DFT results

At the DFT-HSE06 level, a Pt interstitial defect (Pt_i) in B-ditantalum pentoxide (remark: a lower state may be missing; spin-orbit coupling matters here, and is left out; less sure for a partly filled d or f shell; the carriers may be the host's own; a charge may not be stable; the host's gap is unsure; this method missed its lab check) shows a charge-state transition level (5+/4+) referenced to the VBM of 0.40 eV and a charge-state transition level (5+/4+) under the CBM of 4.36 eV.